Computed values

crystal & symmetry & method & result \\
\hline
Ba$_4$O$_3$ & R$\bar{3}$m & optB86b-vdW & mean atomic volume 25.6 Å³/atom \\
Ag$_2$TeS$_3$ & Cc & DFT-HSE06 & computed bandgap energy 1.97 eV \\